## Fe(PH₃)(CO)₄ in the solid state, molecular crystal, space group Cc, 2 formula units per primitive cell
r²SCAN-D4//rev-vdW-DF2 results
remark: the same calculation in rev-vdW-DF2 missed its lab check on differences between like compounds; melting and decomposition are ignored; this method overstates metal-organics' vapor pressures, on average over tenfold
log10(p_vap/Pa) at -50 °C: -1.9
log10(p_vap/Pa) at 0 °C: 1.3
log10(p_vap/Pa) at 25 °C: 2.5
log10(p_vap/Pa) at 50 °C: 3.5
subl. temp. (VP = 1 mmHg): 290 K

## gas-phase electron-impact dissociative ionization AlHI + e⁻ → I⁺ + AlH + 2e⁻
r²SCAN-D4//ωB97X-D3(BJ) results
remark: not checked against measurements
Eth (thermochemical, 0 K): 12.94 eV

## diamond cubic elemental silicon, Cl at a substitutional site (Cl(Si)), charge +2, spin 1/2, about C2v symmetry, nucleus: Si with 4 Si at 2.35 to 2.36 Å, 3.89 Å from the atom with the most spin, mean of 2 alike
HSE06 results
remark: the isotropic part lacks core polarization
eigenvalue of A(²⁹Si) closest to zero: -7.83 MHz
median-magnitude eigenvalue of A(²⁹Si): -9.03 MHz
largest-magnitude principal value of the ²⁹Si hyperfine tensor: -10.9 MHz

## SiO₂ (silicon(IV) oxide) (P3₁21, No. 152), α-quartz structure, in compression along [10-10], other stresses relaxed
r2SCAN results
σ_true (compression positive) at compressive strain ε = 23%: 26.4 GPa
σ_true (compression positive) at compressive strain ε = 24%: 25.0 GPa

## Cu interstitial in a-Na₂Si₂O₅, charge +1, mean over cells
DD-PBE0 on r²SCAN geometries results
remark: not checked against measurements; a learned potential made the glass; a saddle is unconfirmed; a lower path may be missing
energy barrier to migrate 10 Å from the most stable site: 1.81 eV

## pair of neutral Mn and Os atoms in vacuum, lowest electronic state found, classical scattering by the repulsive part of the potential, Mn striking Os at rest, by laboratory energy
scalar-relativistic r²SCAN results
remark: not checked against measurements
nuclear stopping cross section per target atom at a projectile energy of 129 eV: 175 eV Å²
nuclear stopping cross section per target atom at a projectile energy of 387 eV: 352 eV Å²
nuclear stopping cross section per target atom at a projectile energy of 1289 eV: 692 eV Å²
nuclear stopping cross section per target atom at a projectile energy of 3866 eV: 1150 eV Å²

## MoO₂Br₂(ads) → MoO₂Br(ads) + Br(ads) on Mo(110) at an O precoverage of 10.7 nm⁻², 1.12 nm² cell
rev-vdW-DF2 results
remark: the layer has a lower arrangement that the search missed; the barrier may be too high, as the path starts above the reactants' lowest state; the layer rearranges into a higher form than its reference, and a lower one may exist
breaking Mo-Br bond distance at the TS: 3.23 angstrom
ν‡ (magnitude of the imaginary frequency, fixed slab): 64 cm⁻¹
net Bader charge of the adsorbate at the transition state: -1.25 e
ZPE(TS) − ZPE(reactant state): -0.03 eV

## tetragonal (P42/nmc) Hf0.5Zr0.5O2, clamped to the polar phase's (011) plane at -1% biaxial strain, in its own lowest orientation, one quasi-random Hf16Zr16O64 cell
r²SCAN+rVV10 results
remark: not checked against measurements
shortest pseudocubic lattice parameter: 5.052 angstrom
bpc (apc ≤ bpc ≤ cpc): 5.052 angstrom
long-axis lattice parameter of the pseudocubic cell: 5.198 angstrom